orthorhombic Hf-Rh-Cu-Zn compound HfRhCuZn in No. 22 | r2SCAN | atomic volume 14.8 Å^3/atom
LaZrCu in Cmcm, (001) surface, 9.9 Å film | HSE06 (remark: doubtful: it includes the strain energy of another functional's geometry) | specific surface energy 1.18 J/m2
triclinic CsTiSeS2 in No. 2, (100)-oriented surface, thickness t = 16.1 Å | GAM | VBM depth below vacuum 4.85 eV
trigonal strontium tantalum oxide (Sr5Ta4O15) in No. 164 | r2SCAN | average electron effective mass 0.80 m0
tetragonal Pd-Au-Ga compound Pd2AuGa2 in No. 127, (100)-oriented surface, thickness t = 10.7 Å | LDA (remark: doubtful: it includes the strain energy of another functional's geometry) | specific surface energy 1.56 J/m2
RbNaSe in P4/nmm, (100) surface, 4.8 Å film | PBEsol | VBM depth below vacuum 2.69 eV
orthorhombic BaZnOS in No. 29, (100)-oriented surface, thickness t = 15.6 Å | vdW-DF3-opt1 | conduction band minimum below the vacuum level 2.67 eV
VTa2NbC4 in R-3m | r2SCAN | atomic volume 10.6 Å^3/atom